DFT results

Crystal	Symmetry	Functional	Theoretical minimum direct energy gap [eV]	Theoretical band gap including spin-orbit coupling [eV]	Mass per unit volume [g/cm3]	Energy above the convex hull of competing phases [meV per atom]
hexagonal SrSn₃O₄	P6̄2c	HSE06 hybrid DFT	2.39	2.39	5.78	81